First-principles data

Within hybrid DFT (HSE06), Re on Cd's site in Mg3CdTe4 (P-43m) (an ordered alloy) is found to have an emission bandwidth at room temperature for electron capture by a center of charge +1 of 0.35 eV. Within DFT (r2SCAN), an In atom (bonded to 5 O; 2.55 Å from the defect) (the lower in coupling of 2 such) at interstitial H (charge +1; as a hydroxyl; nearest metals In at 2.5 Å, In at 2.6 Å, In at 2.6 Å, In at 2.7 Å and In at 3.2 Å) in amorphous In-Ga-Zn oxide (In:Ga:Zn = 10:1:1) (remark: such values missed their lab check, which had only other elements; a learned potential made the glass) is found to have a ¹¹⁵In quadrupole coupling C_Q (eQV_zz/h) of -279 MHz and an electric-field-gradient (EFG) asymmetry η of 0.40. Within r2SCAN+rVV10, an unsupported (110) nanosheet comprising 8 cationic layers of m-Hf0.5Zr0.5O2 (P21/c) (cations ordered in alternating Hf and Zr planes, 3 NH3 per surface, in-plane cell area 38 Å²) (remark: not checked against measurements; some molecules are loosely bound and turn easily; sensitive to the arrangement of H; the k-mesh can miss a band edge) is found to have an E_EA from the bulk CB edge on the high-vacuum-level side of the film of 1.22 eV and a χ (bulk CBM, lower-E_vac side) of 1.17 eV. Within r2SCAN ΔSCF on r2SCAN+rVV10 geometries, a surface Zn atom (bonded to 4 O; 1.3 Å below the adsorbate-free surface's top heavy atom; one of 2 alike) beside reacted HCl (split into Cl (on Zn) and H (on O)) on hydroxylated wurtzite ZnO(0001), with 5.6 bridging OH per nm² (coverage 0.92 per nm²) (remark: its lab check passed, but had no case like this; the slab has an unscreened polarization field; the slab's own field lowers the top's lines by roughly 0.2 eV against the substrate's; its calibration, in a metal, may not carry over; other products may be lower) is found to have an E_B(Zn 2p3/2) (adsorbate-free surface E_vac = 0, calibrated to one experimental line) of 1024.57 eV. Within PBEsol on HSE06 geometries, Co_Hf in hafnon (hafnium(IV) silicate) (charge -3, spin 1, about C2v symmetry, nucleus: Co with 6 O at 2.15 to 2.28 Å, part of the defect and with the most spin) (remark: transition-metal guests' couplings missed their lab check; the orbital term is left out, and may be large) is found to have an isotropic hyperfine coupling constant of ⁵⁹Co of -183 MHz and a ⁵⁹Co dipolar hyperfine term A_dip (A_∥ = A_iso + 2A_dip) of 18.8 MHz. Within HSE06 (partly with r2SCAN force constants) + T-matrix and Boltzmann transport, Co_In in indium monoarsenide (InAs) (defect charge -1, spin moment 3 μ_B, concentration 1·10²⁰ cm⁻³, neglecting scattering by free electrons and holes) (remark: the same calculation in r2SCAN missed its lab check on dopants that give free carriers; the defect's scattering is probably a little low; leaves out scattering by the defect's spin or reorientation) is found to have an average phonon-defect scattering rate at 0.5 THz due to force-constant changes only of 0.028 ns⁻¹, an average phonon-defect scattering rate at 1 THz due to force-constant changes only of 0.59 ns⁻¹, an average phonon-defect scattering rate at 1.5 THz due to force-constant changes only of 6.9 ns⁻¹ and an average phonon-defect scattering rate at 2 THz due to force-constant changes only of 24 ns⁻¹. The reaction H2O → OH* + H* (dissociative adsorption) on Si(100)-p(2×2), bare, with buckled dimers (A_cell = 1.18 nm²) was studied in HSE06-D3(BJ)//r2SCAN+rVV10 (remark: its k-points omit Γ, so the gap may be too wide), where its calculated initial band gap E_g of the thin slab with its surface states equals 0.80 eV, its ε_HOMO of the starting slab relative to the vacuum level equals -5.51 eV, its E_LUMO − E_vac of the slab before reaction equals -4.71 eV and its calculated band gap of the thin slab at the transition state (surface states included) equals 0.83 eV. one CO2 molecule on free-standing monolayer h-BN with a 16-atom hole (four rings, fused as in pyrene) whose 10 rim atoms each carry one H (the relaxed defect's two sides differ, and one is called the upper) was studied in r2SCAN+rVV10 (remark: r2SCAN+rVV10 missed its lab check on the few such cases measured; only a gas that has settled in a well meets a barrier), where its potential energy at the permeation saddle point relative to infinite gas–sheet separation equals -0.167 eV. A surface Hf atom (bonded to 6 O, and to C of the adsorbate; 3.1 Å below the adsorbate-free surface's top heavy atom; one of 2 alike) beside intact adsorbed CH2 on amorphous HfO2 with 6.7 OH groups/nm² (adsorption density 0.84 nm⁻²) was studied in r2SCAN on r2SCAN+rVV10 geometries (remark: one small patch, and a learned potential made the glass; at best metastable, as a reacted form is lower; a bond of the surface opens), where its Q_Bader of Hf (ground state) equals 2.62 e, its Bader charge on core-ionised Hf, counting the hole's positive charge equals 2.73 e and its range (max − min) of Hf 4f7/2 shifts over like atoms in the initial-state approximation equals 0.05 eV. Within PBEsol ΔSCF on r2SCAN+rVV10 geometries, a C atom (in C2H3O2; bonded to 3 H and C) of reacted acetic acid (split into C2H3O2 (on C) and H (on C)) on bare diamond(100), with symmetric dimers (2×1) (coverage 0.99 per nm²) (remark: other products may be lower) is found to have an E_B(C 1s) (adsorbate-free surface E_vac = 0, calibrated to one experimental line) of 290.33 eV and a C 1s BE shift from the substrate signal of -0.73 eV. The Sn_Si-P_Si complex in α-quartz silicon(IV) oxide (charge 0, spin 1/2, about C1 symmetry, nucleus: Si with 4 O at 1.59 to 1.63 Å, 3.34 Å from the atom with the most spin) was studied in hybrid DFT (HSE06) (remark: the isotropic part lacks core polarization), where its smallest-magnitude principal value of the ²⁹Si hyperfine tensor equals -17.2 MHz, its middle principal silicon-29 HFC value by magnitude equals -17.3 MHz and its silicon-29 hyperfine interaction along the principal axis of strongest coupling equals -20.6 MHz. Within r2SCAN ΔSCF, a Ga atom (neighbours O at 1.83, 1.83, 1.85 and 1.85 Å; nearest metal Ga at 3.09 Å) in indium gallium oxide (amorphous, 1 In per 1 Ga) (undefected host, quenched structure no. 5) (remark: not checked against measurements; a learned potential made the glass) is found to have a core-electron binding energy shift ΔCEBE of Ga 2p from the Ga mean in the defect-free film of -0.05 eV.